Within r2SCAN, a neutral Pt monovacancy (V_Pt) in pyrite-type platinum diarsenide (Pt-rich growth conditions) is found to have a defect formation energy of 5.22 eV.